Simulation summary

Task: estimate the r2SCANh result for monoclinic HgAgCuSiS4 (Pc, monoclinic) (remark: doubtful: it includes the strain energy of another functional's geometry).
Answer: excess enthalpy over a mechanical mixture of Pmn21 Cu2HgSiS4 and Pmn21 Ag2HgSiS4 3.506 meV per atom